{"formula": "amorphous InGaZnO4 (cooled at 270 K/ps)", "case": "metal atom (of those within 4 Å) whose 1s level changes most at an O vacancy (charge +2)", "xc": "HSE06 ΔSCF on r2SCAN geometries", "remark": "not checked against measurements; a learned potential made the glass; without the cell's charged background, about 0.2 eV higher per unit of positive charge; most sites include a lasting rearrangement of the glass", "mean Ga 2p core-level binding-energy shift over 8 Ga sites (relative to the Ga mean in the defect-free film) [eV]": 0.80, "lowest Ga 2p binding energy shift among 8 Ga sites with respect to the Ga average in the defect-free film [eV]": 0.34, "highest gallium 2p binding-energy shift among the 8 sites occupied by gallium, with that element's mean in the defect-free film taken as zero [eV]": 1.55, "mean Zn 2p core-level binding-energy shift over 11 Zn sites (relative to the Zn mean in the defect-free film) [eV]": 0.51, "lowest Zn 2p binding energy shift among 11 Zn sites with respect to the Zn average in the defect-free film [eV]": -0.33, "highest zinc 2p binding-energy shift among the 11 sites occupied by zinc, with that element's mean in the defect-free film taken as zero [eV]": 0.93}